First-principles data

Within r²SCAN, La2PdNiCu (P21/m) is found to have a K0 of 56 GPa.
Within HSE06, a (11-20)-oriented surface of In4PAs3 (R-3m, No. 166) (5.9 Å slab) is found to have an E_vac − EF of 4.73 eV.
Within PBEsol, a Pt-for-Ni substitution (Pt(Ni)) (next to 6 Cu and 6 Ni) in NiCu3Al2 (P3m1, No. 156) (with 16.7% platinum) (remark: doubtful) is found to have a total magnetic moment per cell of 0.392 Bohr magnetons and a maximum spin magnetic moment on a single atom of 0.165 Bohr magnetons.
Within LDA, a neutral Mg vacancy (V(Mg)) in MgRhPdGa (F-43m, No. 216) (supercell size: 32 atoms) is found to have a DOS near EF (about ±0.4 eV) of 0.299 states/eV per atom.
Within MACE-MPA-0 (machine-learned potential), Sr2AlInBi4 (Pmma, No. 51) is found to have a formation energy of -0.37 eV atom⁻¹.
Within HSE06, a (100) film of Mg4PdAl (thickness ~10 Å, In replacing the outermost Mg atoms) is found to have a DOS near EF (about ±0.2 eV) of 0.315 states/eV per atom.
Hf3Sn2S5Se5 (P3m1, No. 156) was studied in HSE06, where its computed width of the largest electronic gap close to EF equals 1.021 eV and its computed energy of the lowest unoccupied state relative to the highest occupied state equals 1.021 eV.
Within vdW-DF3-opt1, a (100)-oriented surface of BaZnOS (Pca21, No. 29) (15.6 Å slab) is found to have a computed E_gap of 1.80 eV. Experimentally, bulk BaZnOS (orthorhombic) has a band gap of 3.9 eV.
Within r²SCAN, Al substituting for C in CSiO4 (P21) (1 in 4) is found to have a total magnetic moment per cell of 1 Bohr magnetons and a maximum spin magnetic moment on a single atom of 0.211 Bohr magnetons.
Zr8Cr2FePt (C222) was studied in optPBE-vdW (remark: doubtful: it includes the strain energy of another functional's geometry), where its formation energy equals -0.14 eV atom⁻¹.
Within r2SCAN+SOC, an Ag-for-Cu substitution (Ag(Cu)) in SrCu2O3 (Cmmm, No. 65) (substituted fraction x = 1/12) (remark: doubtful: it includes the strain energy of another functional's geometry) is found to have a substitutional energy of 1.39 eV.
A (11-20)-oriented surface of AuAg3In (R3m, No. 160) (7.4 Å slab) was studied in LDA, where its E_vac − EF equals 4.45 eV.
A Pt-for-Rh substitution (Pt(Rh)) in Ca2Rh (Fm-3m, No. 225) (substituted fraction x = 1/16) was studied in HSE06, where its substitutional energy equals -1.40 eV.
Within PBEsol, a (100)-oriented surface of MgZrRh (P4/nmm, No. 129) (6.5 Å slab) is found to have an E_vac − EF of 3.36 eV.
Within HSE06+D3(BJ), a sheet of PtNb2Se6 (C2/m) (2 layers) (remark: doubtful) is found to have an E_vac − EF of 5.24 eV.
Within r²SCAN, a Cd-for-Au substitution (Cd(Au)) in CaYAuAg (F-43m, No. 216) (substituted fraction x = 1/8) is found to have an a of 7.233 Å, an average distance from the impurity site to the 8 nearest atoms of 3.206 Å and a relative variation of the volume per atom of 1.093 %.